Simulation summary

r²SCAN+DMFT at 600 K, paramagnetic predicts that the strontium ruthenium oxide Sr<sub>6</sub>Ru<sub>5</sub>O<sub>18</sub> (R-3, #148) (double counting: following, kelvin: 600) has a paramagnet's gap by DMFT of 0.0 eV and a largest instantaneous local moment along one axis by DMFT of 2.47 μB.
r2SCAN predicts that the scandium niobium nitride ScNb<sub>11</sub>N<sub>20</sub> (Pm, #6) has a density of 5.39 g/cm³, an energy above competing phases of 109 meV/atom, a cohesive energy of 6.34 eV/atom and a states at Fermi level of 0.44 per eV per atom.
HSEsol gives Tl<sub>2</sub>GeO<sub>3</sub> (C2/c, #15) a theoretical band gap of 2.38 eV.
RPBE gives the (01-12) face of eskolaite (chromia) an adsorption energy of H by RPBE of 0.29 eV.
r2SCAN gives Sr2Dy2Cu4Mg2S9 (C2/m) a density of 4.81 g/cm³, an energy above competing phases of 61 meV/atom and a states at Fermi level of 0.04 per eV per atom.
PBEsol gives the scandium titanium nitride ScTi<sub>5</sub>N<sub>4</sub> (Fddd, #70) a density of 4.88 g/cm³, an energy above competing phases of 11 meV/atom and a states at Fermi level of 0.42 per eV per atom.
r2SCAN gives a neutral missing N atom (VN) in molybdenum nitride Mo<sub>24</sub>N<sub>13</sub> (Pm, #6) (under nitrogen-rich conditions) a formation energy of 0.34 eV.
r2SCAN gives Ti<sub>7</sub>SnB<sub>12</sub>Sb (P3m1, #156) a formation energy of -0.95 eV/atom.